First-principles data

r2SCAN+rVV10 on rescaled r2SCAN geometries run on orthorhombic TiSi2 in Fddd, no. 70, S(i) defect, S kicks out one Si and occupies its site, S2 partial pressure of 1 bar, neglecting compound formation (remark: not checked against measurements; the lowest interstitial has a host atom off its site, which may take a high barrier to reach) finished: log10 of the sulfur solubility (atoms per host atom) at 800 °C = -11.4
r2SCAN+rVV10 on rescaled r2SCAN geometries run on W in Pm-3n, interstitial S, under 1 bar each of H2S and H2, if no compound forms (remark: not checked against measurements) finished: log10 of the sulfur solubility (atoms per host atom) at 100 °C = -57.8, log10 of the sulfur solubility (atoms per host atom) at 400 °C = -33.4, log10 of the sulfur solubility (atoms per host atom) at 800 °C = -22.0
r2SCAN+rVV10 on rescaled r2SCAN geometries run on orthorhombic TiSi in Pnma, no. 62, S(i) defect, P_S2 = 1 bar, solid solution only, compounds not considered (remark: not checked against measurements) finished: log10 of the sulfur solubility (atoms per host atom) at 100 °C = -36.3, log10 of the sulfur solubility (atoms per host atom) at 400 °C = -22.5, log10 of the sulfur solubility (atoms per host atom) at 800 °C = -16.1
r2SCAN+rVV10 on rescaled r2SCAN geometries run on cubic Ni3Al in Pm-3m, no. 221, S(i) defect, p(H2S) = p(H2) = 1 bar, assuming no compound formation (remark: not checked against measurements; run without spin, though r2SCAN would give the crystal moments) finished: log10 of the sulfur solubility (atoms per host atom) at 100 °C = -21.7, log10 of the sulfur solubility (atoms per host atom) at 400 °C = -13.7, log10 of the sulfur solubility (atoms per host atom) at 800 °C = -9.9